{"formula": "CsLiCd3O4 (010)", "sg": "Cm", "case": "3.7 Å film", "xc": "r²SCAN", "E_surf [J/m2]": 0.51}
{"formula": "TaWMo2 (110)", "sg": "P4/mmm", "case": "4.5 Å film", "xc": "r²SCAN+SOC", "remark": "doubtful: it includes the strain energy of another functional's geometry", "E_surf [J/m2]": 3.12}
{"formula": "HfTa4Nb5 (101)", "sg": "P4/mmm", "case": "6.4 Å film", "xc": "HISS", "remark": "doubtful: it includes the strain energy of another functional's geometry", "E_surf [J/m2]": 2.55}
{"formula": "Hf4NiGe4 (110)", "sg": "C2/m", "case": "13.8 Å film", "xc": "PBEsol", "E_surf [J/m2]": 2.25}
{"formula": "Sr3Ni3Ga4 (11-20)", "sg": "R3m", "case": "20.5 Å film", "xc": "HSE06", "remark": "doubtful: it includes the strain energy of another functional's geometry", "E_surf [J/m2]": 1.03}
{"formula": "CaTiN2 (100)", "sg": "Pmmn", "case": "7.2 Å film", "xc": "r²SCAN", "E_surf [J/m2]": 1.31}
{"formula": "CrWCN", "sg": "P3m1", "case": "(11-20) surface, 8.4 Å film", "xc": "HSE06", "remark": "doubtful: it includes the strain energy of another functional's geometry", "E_surf [J/m2]": 3.01}
{"formula": "EuFe2P2 (101)", "sg": "I4/mmm", "case": "3.5 Å film", "xc": "HSEsol", "remark": "doubtful: it includes the strain energy of another functional's geometry", "E_surf [J/m2]": 0.87}
{"formula": "Zr4Ag (001)", "sg": "I4/mmm", "case": "10.6 Å film", "xc": "MEAM (force field)", "E_surf [J/m2]": 2.37}
{"formula": "NiGe4", "sg": "P4/nbm", "case": "(101) surface, 3.8 Å film", "xc": "PBEsol", "E_surf [J/m2]": 0.76}
{"formula": "MoPt2Cu (110)", "sg": "P4/mmm", "case": "7.8 Å film", "xc": "HISS", "remark": "doubtful: it includes the strain energy of another functional's geometry", "E_surf [J/m2]": 2.56}
{"formula": "SnZnO2 (001)", "sg": "P-1", "case": "22.2 Å film", "xc": "PBEsol", "E_surf [J/m2]": 0.32}
{"formula": "SrAuAg (11-20)", "sg": "P-6m2", "case": "7.1 Å film", "xc": "LDA", "E_surf [J/m2]": 1.15}
{"formula": "B2 ScPt", "sg": "Pm-3m", "case": "(110) surface, 13.8 Å film", "xc": "HSE12", "remark": "doubtful: it includes the strain energy of another functional's geometry", "E_surf [J/m2]": 1.34}
{"formula": "Ru5Ir4 (100)", "sg": "I4/mmm", "case": "4.0 Å film", "xc": "LDA", "remark": "doubtful: it includes the strain energy of another functional's geometry", "E_surf [J/m2]": 3.80}
{"formula": "Ba2AgAuAs2 (11-20)", "sg": "P-6m2", "case": "4.5 Å film", "xc": "PBEsol", "E_surf [J/m2]": 0.75}
{"formula": "FeCoPtNi (11-20)", "sg": "R3m", "case": "3.9 Å film", "xc": "HSE06", "remark": "doubtful: it includes the strain energy of another functional's geometry", "E_surf [J/m2]": 1.81}
{"formula": "monoclinic caesium tin chloride (001)", "case": "7.7 Å film", "xc": "LDA", "remark": "doubtful: it includes the strain energy of another functional's geometry", "E_surf [J/m2]": 0.14}
{"formula": "MoCo3Si5 (11-20)", "sg": "P3m1", "case": "3.8 Å film", "xc": "HSE06", "remark": "doubtful: it includes the strain energy of another functional's geometry", "E_surf [J/m2]": 2.21}
{"formula": "MgRuGa (110)", "sg": "I4mm", "case": "11.2 Å film", "xc": "PBEsol", "E_surf [J/m2]": 1.61}
{"formula": "SnAs", "sg": "I4mm", "case": "(100) surface, 5.9 Å film", "xc": "r²SCAN", "E_surf [J/m2]": 0.59}
{"formula": "Zr3MoAl2N2 (11-20)", "sg": "P3m1", "case": "7.9 Å film", "xc": "r²SCAN", "E_surf [J/m2]": 1.80}
{"formula": "Ir4Rh (110)", "sg": "I4/m", "case": "8.5 Å film", "xc": "optB88-vdW", "remark": "doubtful: it includes the strain energy of another functional's geometry", "E_surf [J/m2]": 3.38}
{"formula": "TaRuCoGa (110)", "sg": "F-43m", "case": "6.4 Å film", "xc": "SevenNet-0 (machine-learned potential)", "E_surf [J/m2]": 1.65}
{"formula": "Zr8CN2", "sg": "C2/m", "case": "(001) surface, 9.7 Å film", "xc": "PET-OMAD-S (machine-learned potential)", "E_surf [J/m2]": 1.30}
{"formula": "ZrRhAs", "sg": "Pnma", "case": "(010) surface, 3.9 Å film", "xc": "MS-B86bl", "remark": "doubtful: it includes the strain energy of another functional's geometry", "E_surf [J/m2]": 1.79}
{"formula": "Cd4ZnTe5 (100)", "sg": "I-4", "case": "15.2 Å film", "xc": "r²SCAN", "E_surf [J/m2]": 0.52}
{"formula": "HfTiNbN3", "sg": "P3m1", "case": "(11-20) surface, 9.3 Å film", "xc": "HSEsol+SOC", "remark": "doubtful: it includes the strain energy of another functional's geometry", "E_surf [J/m2]": 2.69}
{"formula": "Cs2SiH6 (110)", "sg": "Fm-3m", "case": "11.8 Å film", "xc": "PBEsol", "E_surf [J/m2]": 0.19}
{"formula": "InGa3Al2N6 (10-10)", "sg": "P31m", "case": "4.8 Å film", "xc": "PBEsol", "E_surf [J/m2]": 2.14}
{"formula": "YFe2BSi (100)", "sg": "I4mm", "case": "5.6 Å film", "xc": "PBEsol", "E_surf [J/m2]": 2.41}
{"formula": "CsAlTe2", "sg": "I4/mcm", "case": "(100) surface, 9.0 Å film", "xc": "HSE06", "E_surf [J/m2]": 0.15}